DFT results

isolated slab with 8 metal-atom layers built from bulk P21/c HfO2 in the (011) orientation, each face with 3 O exchanged for NH per 37 Å² / r2SCAN+rVV10 (remark: not checked against measurements) / cation Bader charge averaged over cation layer 1 on both sides (layer 1 = outermost) 2.50 e / cation Bader charge averaged over cation layer 2 on both sides (layer 1 = outermost) 2.58 e / cation Bader charge averaged over cation layer 3 on both sides (layer 1 = outermost) 2.64 e / cation Bader charge averaged over cation layer 4 on both sides (layer 1 = outermost) 2.65 e
gas-phase reaction Sr(NEt2)2 → SrH(NEt2) + EtN=CHMe / PBE0-D3(BJ) (remark: not checked against measurements; the saddle lies below the separated products) / Δ‡H at 298 K (one step) 94.0 kJ mol⁻¹ / one-step entropy change on activation at 298 K and 1 bar -10 J/(mol K)
charge-compensated La/Gd co-doped polar orthorhombic ZrO2 (Pca2_1) with La on 6.25% and Gd on 6.25% of cation sites and vacancies on 3.12% of O sites, σ = 0, single SQS configuration, Zr28La2Gd2O62 / HSE06 (remark: the polar phase is strongly distorted; linear only in small fields) / mean static dielectric constant at fixed strain 27.7 / long-axis (a) static dielectric constant, strain-clamped 22.3 / static relative permittivity εr along the b axis at constant strain 27.8 / static dielectric constant parallel to the polarization axis c at constant strain 33.2
interstitial O2 in amorphous InGaZnO_x (In:Ga:Zn = 4:2:3), for EF at the CB minimum and a reservoir of O2 gas, at the edge of a void where it settles at charge 0 as triplet O2, one O having zero metal coordination and its partner attached to In at 2.58 Å / HSE06 (remark: a learned potential made the glass; not checked against measurements, and a related check on crystals missed; without dispersion; one site in one model) / formation energy of the defect in the 0 charge state 1.44 eV / formation energy of the defect in the -1 charge state 0.56 eV / formation energy of the defect in the -2 charge state -0.11 eV
polar Pca2₁ phase of HfO2 with 12.5 cat.% Ta and N on 6.25% of anion sites, σ = 0, single SQS configuration, Hf28Ta4O60N4 / r2SCAN+rVV10 (remark: not checked against measurements) / a lattice parameter 5.220 angstrom / b-axis lattice constant 4.999 angstrom / cell length c 5.038 angstrom
amorphous In-Ga-Zn-O (In:Ga:Zn = 1:3:2), O atom (bonded to 1 In and 2 Ga at 1.84 to 2.11 Å), pristine, quenched model 5 / r2SCAN (remark: such values missed their lab check; a learned potential made the glass) / ¹⁷O quadrupole coupling C_Q (eQV_zz/h) 5.41 MHz / quadrupolar asymmetry parameter ηQ 0.50
amorphous In-Ga-Zn-O (In:Ga:Zn = 2:1:1), O atom (bonded to 2 In, 1 Ga and 1 Zn; 2.55 Å from the defect) at an O vacancy holding two H (charge +2; as one H on metal and a hydroxyl; the missing O was bonded to 2 Ga and 1 Zn; nearest metals Ga at 1.8 Å, Ga at 1.9 Å, Zn at 2.1 Å, Ga at 2.5 Å and Ga at 3.7 Å) / r2SCAN (remark: not checked against measurements; a learned potential made the glass; without the cell's charged background, about 0.2 eV higher per unit of positive charge; with the core hole its sign may differ) / initial-state oxygen 1s core-electron binding energy minus its mean value in the film without defects 0.53 eV / initial-state ΔBE(O 1s) vs. the same atom without the defect 0.27 eV
gas-phase dissociative ionization e⁻ + nPrNH2 → nPr⁺ (rearranged) + NH2 + 2 e⁻, parent molecule: propylamine / ωB97M-V//ωB97X-D3(BJ) / thermodynamic threshold energy at 0 K 10.69 eV
aqueous-phase Si–N bond cleavage by H2O in the silicon nitride model cluster Si(NH2)2F-NHSiH3, extra explicit H2O: 4, medium: pure water, mechanism: associative / ωB97M-V/C-PCM//B3LYP-D4 (remark: this method missed its lab check; in ωB97M-V/SMD it lies below a neighboring minimum, so is no barrier from that side) / ΔG of TS2 vs. separated reactants (H transfer, 25 °C) 59.4 kJ mol⁻¹ / G_rel of the 3rd TS (2 H transfers, T = 25 °C, separated reactants as reference) 57.0 kJ mol⁻¹ / G(TS5) − G(separated reactants) for H transfer at 25 °C 34.2 kJ mol⁻¹
amorphous SiO2 with 4.1 OH per nm², 1,2-ethanedithiol adsorbed, 1.45 nm² cell / transition-state theory on ωB97M-V//r2SCAN+rVV10 (remark: not checked against measurements; one patch of a glass that a learned potential made; the slab has a lower form) / Arrhenius activation energy for molecular desorption (250 °C) 0.77 eV / log10 of the molecular desorption rate constant in s⁻¹ at 150 °C 7.4 / log10 of the molecular desorption rate constant in s⁻¹ at 250 °C 9.1 / log10 of the molecular desorption rate constant in s⁻¹ at 350 °C 10.3 / log10 of the molecular desorption rate constant in s⁻¹ at 450 °C 11.1
PF3 on I/Mo(110) at an I precoverage of 3.4 atoms/nm², surface cell area 1.75 nm² / optB88-vdW//rev-vdW-DF2 (remark: the same calculation in rev-vdW-DF2 missed its lab check on clean surfaces; the clean surface's cell may differ in width) / change in E_ads with respect to the pristine surface (positive = less strongly bound) -0.11 eV
niobium arsenide (NbAs) [#109], freestanding nanowire (growth direction [100], diameter 1.25 nm), 24 atoms per unit cell, composition Nb12As12 / r2SCAN (remark: partly reconstructed from the ideal cut; magnetic here, unlike the bulk, perhaps spuriously; functionals differ widely on its moments; its moments gain little, and may vanish with more k-points) / highest atom-resolved magnetic moment 0.33 Bohr magnetons / algebraically smallest magnetic moment on any atom (largest moment defined as positive) -0.06 Bohr magnetons / sum of local magnetic moments per 24-atom cell 0.62 Bohr magnetons
hydrogen interstitial (H_i) in low-density amorphous InGaZnO4, density 5.24 g/cc, 168-atom supercell, sample 1 / HISS + transition-state theory with r2SCAN prefactors (remark: a learned potential made the glass; the activation energy is too high, to judge by measurements) / activation energy of the defect diffusion coefficient, charge +1, 100–400 °C 1.26 eV / log10 D0 (cm²/s), q = +1, 100–400 °C -0.3
gas-phase reaction GeMe3(nBu) → GeMe3 + nBu / PBE0-D3(BJ) / Ge-C bond distance to the departing ligand in the reactant complex 1.959 angstrom / total Wiberg-Mayer bond order to the leaving ligand 0.89 / relaxed force constant of the bond that breaks 250 N/m / Q_Bader(L), L = leaving ligand, reactant geometry -0.39 e / bond snapping energy (electronic, unrelaxed fragments) 361 kJ mol⁻¹
amorphous Al2O3 film surface with an areal OH density of 7.2/nm², reaction [C2H5O]* + MoOCl4 → Cl* + [C2H5O]MoOCl3 at a full inhibitor layer of ethanol (bound by EtOH + OH* → C2H5O* + H2O; 5.4 per nm²), less one molecule per cell,, cell footprint 1.11 nm², gas pressure set to 10 Pa / transition-state theory on HSE06-D3(BJ)//r2SCAN+rVV10 (remark: not checked against measurements; an unconfirmed saddle; one patch of a glass that a learned potential made; the slab has a lower form; with estimated vibrations) / Arrhenius activation energy of the surface reaction starting from the adsorbed state at 400 °C 0.50 eV / log10(k/s⁻¹) from the adsorbed state at 400 °C 9.5 / log10 of the reaction probability at 400 °C -2.5
Si30C10O55H30 model of organosilicate glass (SiCOH) with a methyl-to-silicon ratio of 1:3, reaction Si-CH3 + NH3 → Si-NH2 + CH4 of one molecule with one Si-CH3 bond, one site picked for a low-lying product, d(Si–C) = 1.83 Å, attacked Si bound to 3 O + 1 C, leaving C to 3 H + 1 Si, ∠Si–C–X = 109°, 112°, 113° / r2SCAN+rVV10 (remark: barely checked against measurements; the glass is a bond-switching model; probably about 0.2 eV too low, to judge by coupled cluster on molecules) / energy of the activated complex relative to the free gas and the bare glass 1.99 eV / transition-state energy above the molecule's lowest state beside the bond 2.03 eV
layered hexagonal (held flat) ZnO with Mg on 50% of the cation sites, clamped to the wurtzite phase's (0001) plane at -3% biaxial strain, one quasi-random Zn24Mg24O48 cell / HSE06 on r2SCAN+rVV10 geometries (remark: not checked against measurements) / energy relative to the wz film 383.6 meV per formula unit
initially bare bixbyite In2O3(111), after replacing 5.1 O per nm² by S, reaction O(surface) + 1/2 S2(g) → S(surface) + 1/2 O2(g), 1.78 nm² cell / r2SCAN+rVV10 (remark: not checked against measurements) / average reaction energy from zero to this coverage 0.65 eV
pair of neutral Tc and Rh atoms in vacuum, lowest potential curve found, separated-atom asymptote set to zero / scalar-relativistic MP2 (remark: not checked against measurements; less sure, as one determinant describes the pair poorly) / V(r = 1 Å) 185.3 eV
(10-10) surface of AlN with one OH bonded to each outermost aluminum atom and one H to each outermost nitrogen atom, etch step *Al + *OH + HCl(g) → *Al-Cl + H2O(g) (HCl turning OH into H2O), 0.93 nm² surface cell / r2SCAN+rVV10 (remark: the surface is metastable, as it has a lower form) / pre-reaction highest occupied energy level of the slab with respect to vacuum -6.95 eV / slab LUMO energy vs. vacuum before the reaction step -1.85 eV / slab HOMO energy vs. vacuum after reaction, with any gas-phase product removed -7.27 eV / bottom of the slab's unoccupied states relative to vacuum at the end of the step, with any evolved gas removed -2.15 eV
wz-ZnO with a cation-site Mg concentration of 16.7%, (0001) epitaxial film, -2% biaxial strain, alloy modeled by one Zn40Mg8O48 SQS / LDA (remark: not checked against measurements) / electromechanical coupling coefficient k_t² 5.7 %
e + SbHBr2 → Br + SbHBr+ + 2e (dissociative ionization, gas phase) / PBE0-D3(BJ)//ωB97X-D3(BJ) (remark: not checked against measurements) / thermodynamic threshold energy at 0 K 11.11 eV
pair of neutral Mo and Ta atoms in vacuum, lowest-energy spin-unrestricted solution found / scalar-relativistic r2SCAN / net number of unpaired electrons at 0.8 Å 1 / net number of unpaired electrons at 0.9 Å 1 / net number of unpaired electrons at 1 Å 1 / net number of unpaired electrons at 1.1 Å 1 / net number of unpaired electrons at 1.2 Å 1 / net number of unpaired electrons at 1.3 Å 1
gas-phase dissociative electron attachment e⁻ + Htriaz → triaz + H⁻, parent molecule: 1,3-diisopropyltriazene, triaz: the neutral radical of the 1,3-diisopropyltriazenido ligand / B2GP-PLYP-D3(BJ)//ωB97X-D3(BJ) (remark: not checked against measurements) / thermodynamic threshold energy at 0 K 3.44 eV
hydrogenated amorphous silicon carbide (SiC:H) with 42% H (modelled as Si40C44H60), one Ar atom, at one cell's bottleneck, centred 1.51 Å from the nearest atom of the undisturbed glass, closest contact Ar to H 2.16 Å / r2SCAN+rVV10 (remark: the glass is a bond-switching model) / site-to-site jump distance across the barrier 4.0 angstrom / largest net host-atom displacement for the hop across the barrier 2.2 angstrom / ETS − E(shallower site) for that single hop at coarser settings 0.28 eV / single-jump Ea from the more stable side (coarser settings) 1.34 eV
gas-phase reaction [Y(NCO)3]2 → 2 Y(NCO)3 / a collision-limit estimate on CCSD(T)//PBE0-D3(BJ) (remark: not checked against measurements; the dimer is a loose pair) / upper-bound log10 k(p→∞) at 200 °C, with k in s⁻¹ -8.8 / upper-bound log10 k(p→∞) at 300 °C, with k in s⁻¹ -4.0 / upper-bound log10 k(p→∞) at 400 °C, with k in s⁻¹ -0.6
beta-silicon nitride, silicon-site arsenic (As_Si), q = -1, As relaxed into a vacancy–As_i-like complex, phonon–electron scattering omitted, n_def = 1 × 10^20 cm^-3 / r2SCAN + T-matrix and Boltzmann transport (remark: this method missed its lab check on dopants that give free carriers; this method makes the pure crystal's conductivity far too high) / mean rate of pure mass-difference scattering of phonons by defects at 2 THz 0.41 ns⁻¹ / mean rate of pure mass-difference scattering of phonons by defects at 3 THz 3.3 ns⁻¹ / mean rate of pure mass-difference scattering of phonons by defects at 4 THz 10 ns⁻¹ / mean rate of pure mass-difference scattering of phonons by defects at 6 THz 95 ns⁻¹ / mean rate of pure mass-difference scattering of phonons by defects at 8 THz 79 ns⁻¹ / mean rate of pure mass-difference scattering of phonons by defects at 12 THz 52 ns⁻¹
indium phosphide (InP), phosphorus on the indium site next to indium-site silicon (P_In–Si_In), charge +1, Cs symmetry, local vibrational mode: the 9th highest of 10 found about its light atoms, in a phonon gap / r2SCAN (remark: its lab check passed, but had no case like this; the defect has a further local mode, which wasn't calculated; further local modes may be missing) / change in harmonic wavenumber when the defect's silicon-28 atom is replaced by silicon-30 -1.6 cm^-1
CF2 on the hydroxylated (001) facet of anatase-phase TiO2 carrying 4.7 terminal OH groups per nm², molecularly adsorbed at 0.78 per nm² / r2SCAN+rVV10 (remark: the gap nearly closes, so it's sensitive to the cell and method; the real surface's reconstruction is left out; a bond of the surface opens) / shortest C-O bond length between adsorbate and surface 1.36 angstrom / largest Δd(C-F) on adsorption 0.065 angstrom
one F atom replacing one O atom in amorphous In-Ga-Zn oxide (In:Ga:Zn atomic ratio 4:1:1), O site originally coordinated by Zn (1.96 Å) and three In (2.09, 2.14 and 2.20 Å) / HSE06 (relaxed in HSE06) (remark: a learned potential made the glass; not checked against measurements; one site in one model) / trap depth Ec − Et (−/+) -1.36 eV
perovskite compound SrTiO3, (001) film at +0.5% biaxial strain, space group Ima2 / r2SCAN+rVV10 (remark: not checked against measurements; its symmetry isn't settled) / average Sr–ligand bond length 2.746 angstrom / minimum Sr bond distance d_min 2.633 angstrom / Sr effective coordination number 11.6 / maximum Sr displacement from the ideal position 0.07 angstrom / average Ti–ligand bond length 1.949 angstrom / minimum Ti bond distance d_min 1.900 angstrom
chlorine-covered Si(001) with a (2×1) reconstruction, reaction GeCl2(g) + Cl* → GeCl3* (insertion in a surface bond) at a surface Ge atom next to Si, 2.36 nm² supercell / transition-state theory on rev-vdW-DF2//r2SCAN+rVV10 (remark: not checked against measurements) / log10 of the rate constant (s⁻¹) for reaction from the adsorbed state at 800 °C 8.6 / log10 of the rate constant (s⁻¹) for reaction from the adsorbed state at 1000 °C 9.1